Simulation summary

Q: What does PET-MAD-S 1.6 (machine-learned potential) give for Bi2 Se1 [I4_1/amd, no. 141] (+0.5% uniaxial strain along [001])?
A: The volume is 32 Å³/atom.

Task: estimate the PBE result for Mg1 Se3 Zn2 [Imm2, no. 44].
Answer: calculated smallest direct gap 1.739 eV

Task: estimate the rev-vdW-DF2 result for Al2 As1 C1 Tl1 [P4mm, no. 99] (on the lattice of TlAl2CP) (remark: doubtful).
Answer: density of states within about 0.2 eV of the Fermi level 0.121 states/eV per atom

Q: What does PBE give for Ba1 Ir6 Si4 Zr1 [P6/mmm, no. 191] (on the lattice of CaZrIr6Si4)?
A: The mean distance to the nearest neighbour is 2.541 Å and the mean distance from the Ba site to its 20 nearest neighbours is 3.333 Å.